Simulation summary

Crystal; System; Theory; Remark; Adsorption energy before reaction (negative if bound) [eV]; Reaction energy (from the separated reactants to the separated products) [eV]; Reaction energy (from the separated reactants to the separated products, at the best site found) [eV]; Reaction energy (from the separated reactants to the adsorbed products, before desorption) [eV]; Desorption energy of the gaseous product [eV]
α-cristobalite SiO2(101) terminated by 4.9 non-geminal single silanol groups per nm²; "reaction O-SiMe2(NMe2)* + N2H4 → O-SiMe2(NHNH2)* + HNMe2 (co-reactant's ligand exchange; following O-H* + SiMe2(NMe2)2 → O-SiMe2(NMe2)* + HNMe2; the grafted Si is bonded to one O of the surface), periodic surface cell, 1.63 nm²"; HSE06-D3(BJ)//r2SCAN+rVV10; not checked against measurements; -0.88; 0.25; -0.12; -0.16; 0.41